Task: estimate the r²SCAN+rVV10 result for Pb2SnSTe2 (P3m1, #156).
Answer: me* 0.14 m0

Task: estimate the PBEsol result for GaScGe2O7 (C2, #5).
Answer: me* 0.37 m0

Task: estimate the HSE06 result for Tl2ZnGeS4 (I-42m, #121).
Answer: me* 0.31 m0

Q: What does LMBJ give for Ga2AlSb2As (Imm2) (remark: doubtful)?
A: The me* is 0.24 m0.

Task: estimate the r2SCAN result for Sn2Pb3Se2Te3 (R3m).
Answer: me* 0.15 m0

Task: estimate the WC result for CsSnFBr2 (P21/m, #11).
Answer: me* 0.48 m0

Task: estimate the r2SCAN result for the radium lutetium bismuth oxide Ra2LuBiO6 (Fm-3m, #225).
Answer: me* 0.29 m0

Q: What does GLLB-SC give for ordered Ba0.75Ca0.25S (Cmmm, #65) (remark: doubtful)?
A: The me* is 0.47 m0.

Q: What does r2SCAN give for Na2TlBiIBr5 (P1, #1) (remark: doubtful)?
A: The me* is 0.95 m0.

Task: estimate the LDA result for Cd5OTe4 (I-4m2, #119).
Answer: me* 0.04 m0

Task: estimate the HSE06 result for the magnesium cadmium calcium oxide MgCdCa2O4 (R3m, #160).
Answer: me* 0.39 m0

Q: What does r2SCAN give for Cu2InGaSe3S (P1)?
A: The me* is 0.07 m0.

Q: What does r²SCAN+SOC give for the hafnium zirconium platinum sulfide HfZrPtS6 (Cm, #8)?
A: The me* is 1.66 m0.

Task: estimate the PBEsol result for HfSiC2 (P63mc, #186) (remark: doubtful).
Answer: me* 0.32 m0

Q: What does OFR2 give for CsAuTeSe2 (C2/c)?
A: The me* is 0.33 m0.

Q: What does r2SCAN give for the calcium lanthanum oxide Ca3La4O9 (R32, #155)?
A: The me* is 0.55 m0.

Q: What does optB88-vdW give for the calcium tin lead telluride Ca2Sn3PbTe6 (C2, #5) (remark: doubtful)?
A: The me* is 0.14 m0.

Q: What does PBEsol give for Ba3BrCl5 (Amm2, #38)?
A: The me* is 0.61 m0.

Task: estimate the r2SCAN result for BiSeO (I4/mmm, #139).
Answer: me* 0.28 m0

Q: What does PBEsol give for SrGa2Se2Te2 (Cccm)?
A: The me* is 0.31 m0.

Task: estimate the HLE17 result for SrAgPO4 (I-4, #82).
Answer: me* 0.62 m0

Q: What does r²SCAN+D3(BJ)-ATM give for Cs2KRbAu2P2 (Pm, #6)?
A: The me* is 0.37 m0.

Task: estimate the optPBE-vdW result for ordered Zn0.5Cd0.5O2 (P21/c, #14) (remark: doubtful).
Answer: me* 1.36 m0

Q: What does rev-vdW-DF2 give for the sodium silver platinum fluoride NaAgPtF6 (P312, #149) (remark: doubtful)?
A: The me* is 3.42 m0.

Task: estimate the PBEsol result for BaTl2S2Se2 (Cccm, #66).
Answer: me* 0.37 m0

Task: estimate the r2SCAN result for YIn2SbTe6 (Pm, #6).
Answer: me* 0.50 m0

Q: What does LDA give for the barium titanium lead oxide Ba2TiPbO6 (Amm2, #38)?
A: The me* is 0.54 m0.

Task: estimate the PBEsol result for ordered MgS0.8Se0.2 (I4/mmm, #139) (remark: doubtful).
Answer: me* 0.33 m0

Q: What does LDA give for LaHI2 (P63/mmc)?
A: The me* is 1.00 m0.

Task: estimate the rMS-RPBEl result for Na2HgTe (Fm-3m).
Answer: me* 0.23 m0

Q: What does HSE06+D3(BJ) give for As2S2Se (R3m, #160)?
A: The me* is 0.23 m0.

Task: estimate the r²SCAN+rVV10 result for the sodium indium bromide NaInBr4 (I-4, #82).
Answer: me* 0.61 m0